Simulation summary

cobalt substituted for silicon at the Σ11 (113)[1-10] symmetrical tilt grain boundary in fluorite-structured CoSi2, substitutional at Si, d = 1.4 Å from the GB plane, antisite coverage 1 per 0.94 nm² by r²SCAN (remark: not checked against measurements) → segregation energy from a substitutional site in bulk CoSi2 (negative if bound) -0.17 eV